Computed values

| formula | symmetry | functional | remark | result |
|---|---|---|---|---|
| W2Si | I4/mcm | r2SCAN, for its lowest face | - | surface energy 2.57 J/m²; work function 4.60 eV |
| (11-20)-oriented Ag2Mg7 surface | P-3m1 | r2SCAN meta-GGA | on (11−20), next to Ag and Mg | barrier to splitting gaseous H2 in r2SCAN 0.75 eV; energy of H2's fragments side by side in r2SCAN -0.03 eV; transition-state energy for splitting H2 in r2SCAN 0.75 eV |
| MgSnAsP | Cc | r2SCAN+rVV10 | - | net magnetic moment 0.00 μB/atom |
| Y2SbS | Pnma | r2SCAN meta-GGA | - | surface energy of the lowest termination of the easiest face 0.92 J/m²; work function of the lowest termination of the easiest face 3.25 eV |